First-principles data

PBEsol+D3(BJ) predicts that Ga₅In₃As₇Sb (space group No. 6) (remark: doubtful: it includes the strain energy of another functional's geometry) has a ΔEf of -0.14 eV per atom.

LDA gives Cr₆O (space group No. 162) (remark: doubtful: it includes the strain energy of another functional's geometry) a ΔEf of -0.24 eV per atom.

vdW-DF-cx predicts that TaRh3 (space group I4/mmm) (remark: doubtful: it includes the strain energy of another functional's geometry) has a ΔEf of -0.56 eV per atom.

HSE06 gives Pt₁₀AlTiP₂ (space group No. 139) (remark: doubtful: it includes the strain energy of another functional's geometry) a ΔEf of -0.82 eV per atom.